DFT results

The initial uptake of tricarbonyl(1,3-cyclohexadiene)ruthenium with no inhibitor on amorphous Si3N4 (4.3 NH2 and 4.3 NH per nm²) relative to amorphous SiO2 (4.1 OH per nm²) (precursor at 10 Pa) was studied in transition-state theory on optB88-vdW//r2SCAN+rVV10 (no better than guessing on published processes) (remark: r2SCAN+rVV10 missed its lab check on sticking probabilities; first steps on ideal surfaces, not a film's selectivity; one patch of a glass that a learned potential made; the limits are for a further step that takes 1 s or no time; the slab has a lower form; this approach missed its lab check on selectivity; uptake on SiO2 may be too low), where its lower end of the estimated range of log10 of the Si3N4 versus SiO2 uptake-rate ratio at 150 °C equals -11.7, its lower end of the estimated range of log10 of the Si3N4 versus SiO2 uptake-rate ratio at 250 °C equals -9.3, its lower end of the estimated range of log10 of the Si3N4 versus SiO2 uptake-rate ratio at 350 °C equals -7.6, its upper limit of log10 of the uptake rate on Si3N4 over that on SiO2 at 150 °C equals -3.2, its upper limit of log10 of the uptake rate on Si3N4 over that on SiO2 at 250 °C equals -0.8 and its upper limit of log10 of the uptake rate on Si3N4 over that on SiO2 at 350 °C equals -0.7.